{"formula": "amorphous In-Ga-Zn-O (In:Ga:Zn = 5:1:6)", "case": "H atom (of a hydroxyl; nearest O at 0.973 and 2.14 Å; its O has In at 2.15 Å (which has 5 O), In at 2.20 Å (6 O), Zn at 2.27 Å (5 O)) at interstitial H (charge +1; as a hydroxyl; nearest metals Zn at 2.3 Å, In at 2.4 Å, In at 2.5 Å, Zn at 2.6 Å and In at 3.0 Å)", "xc": "HSE06 on r2SCAN geometries", "remark": "such values missed their lab check, which had only other elements; a learned potential made the glass", "²H quadrupolar coupling constant (C_Q) [MHz]": 0.273, "ηQ": 0.02}